DFT results

1. rutile GeO2 in P42/mnm, (100) surface, 6.6 Å film: r2SCAN EA 5.87 eV
2. antimony triselenide in Pnma, No. 62, freestanding sheet, 1-layer-thick film: LDA EA 4.60 eV [expt.: Sb2Se3 (Pnma): electron affinity 4.15 eV]
3. calcium chloride in R-3m, No. 166, freestanding sheet, layer count 5: rev-vdW-DF2 EA 2.79 eV
4. Al3PAs2 in Imm2, No. 44, (0 1 0) surface plane, 6.0 Å thick layer: HSE06@PBE EA 4.83 eV
5. zirconium orthosilicate in I-4m2, No. 119, (1 0 0) surface plane, 9.3 Å thick layer: PBEsol EA 2.64 eV
6. rutile hafnia in P4_2/mnm, No. 136, (0 0 1) surface plane, 8.0 Å thick layer: PBEsol EA 1.99 eV [expt.: HfO2 (phase not stated): electron affinity 2.7 eV]
7. wurtzite AlN in P63mc, (10-10) surface, 10.7 Å film: LDA EA 3.20 eV [expt.: AlN (P63mc): electron affinity 1.9 eV]
8. In2AlAs3 in I-4m2, No. 119, (1 0 0) surface plane, 4.2 Å thick layer: r2SCAN EA 3.54 eV
9. Y2GeI2 in R-3m, sheet, 3 layers: rVV10 EA 4.48 eV
10. magnesia in Fm-3m, No. 225, (1 1 0) surface plane, 10.5 Å thick layer: revTPSS EA 2.40 eV [expt.: MgO (Fm-3m): electron affinity 0.85 eV]
11. ordered Sn0.5Ge0.5S2, freestanding sheet: PBE+D3(BJ) EA 5.33 eV
12. In5GaTe4Se2, freestanding sheet: AM05 EA 3.82 eV
13. BiSb3Se4Te2 in Pm, No. 6, freestanding sheet, 1-layer-thick film: HSE06@PBE EA 4.43 eV
14. zinc silicon nitride in R-3m, No. 166, (11-20) surface plane, 8.5 Å thick layer: revPBE+D3(BJ) EA 3.46 eV
15. silicon dioxide, slab model of the (001) surface, thickness t ≈ 9 Å: HSEsol EA 4.22 eV
16. Bi2Te2S, freestanding sheet: r2SCAN EA 4.52 eV